Calculated properties

Ga2BiSb in P-4m2, no. 115 was studied in MS2 (remark: doubtful: it includes the strain energy of another functional's geometry), where its excess enthalpy over a mechanical mixture of F-43m GaSb and F-43m GaBi equals 9.215 meV atom⁻¹.